## 3-hexyne adsorbed on Si(100)-(2×1), with one Cl on each dimer atom, adsorbed without dissociation, 0.85/nm²
r2SCAN+rVV10 results
remark: at best metastable, as a reacted form is lower in r2SCAN+rVV10
closest nonbonded contact between adsorbate H and surface Cl: 2.90 Å